We ran PBEsol on hydrogen at a Σ5 (001) twist grain boundary in face-centered cubic copper (1.56 at/nm² of solute) (remark: the same calculation in r2SCAN missed its lab check) and found that its min. E_seg, E(most stable segregation site) − E(most stable site in bulk Cu) is -0.13 eV.